Computed values

[LDA] rhombohedral GaAl4P2As3 (R3m), As_Ga (q = 0), 70-atom cell, from the pure elements (remark: doubtful: it includes the strain energy of another functional's geometry): formation energy = 2.0 eV
[optB88-vdW] Zr4GaN2S (P-6m2), Bi substituting for Zr (site 2 of 2), 1 in 16: density of states within about 0.4 eV of the Fermi level = 0.393 states/eV per atom
[MEAM (force field)] FeCo2Ni5 (Cmmm): shear modulus (Hill average) = 88.54 GPa, Young's modulus (Hill average) = 230.9 GPa, highest zone-centre vibration of the computed cell = 315.3 cm⁻¹, energy of mixing from Co3Ni5 and Fe3Ni5 in the Cmmm structure = 0.192 meV/atom, Poisson's ratio (Hill average) = 0.304, longitudinal speed of sound in a polycrystal = 6.006 km/s
[r2SCAN-L] trigonal Nb2SSeTe2 (P3m1), v_Se (q = 0), 24-atom cell, from the pure elements (remark: doubtful: it includes the strain energy of another functional's geometry): formation energy = 2.3 eV
[HSE06@PBE] tetragonal CsAuBr3 perovskite(100) slab (I4/mmm), 7.6 Å film: calculated smallest direct gap = 2.316 eV; vs observed: bulk CsAuBr3 (I4/mmm): band gap 1.6 eV
[MS-PBEl] tetragonal Mg2TiGa (P4/mmm), Xe_i (q = 0), 32-atom cell, from the pure elements (remark: doubtful: it includes the strain energy of another functional's geometry): formation energy = 9.3 eV
[HSE06] Ta2Nb3Ru5 (P2/m), Pb substituting for Ta, 1 in 6 (remark: doubtful: the cell isn't fully relaxed): density of states within about 0.4 eV of the Fermi level = 0.394 states/eV per atom
[HSE06] orthorhombic In7Sn5 (Pmm2), Al_Sn (next to 6 In and 6 Sn), 10% Al (remark: doubtful): density of states within about 0.4 eV of the Fermi level = 0.378 states/eV per atom
[HSE06] rutile (TiO2), Co_Ti, 1 in 16 (remark: doubtful): calculated widest gap near the Fermi level = 1.079 eV; vs observed: undoped TiO2 (rutile, P42/mnm): band gap 3.0 eV
[r2SCAN] trigonal Zr3N (P-31c): density of states within about 0.4 eV of the Fermi level = 0.752 states/eV per atom
[HSE06] monoclinic SrAs3 (C2/m): density of states within about 0.4 eV of the Fermi level = 0.043 states/eV per atom
[HISS] monoclinic Mn2Zn5(100) slab (C2/c), 11.7 Å film (remark: not the ground state): calculated band gap = 0.0 eV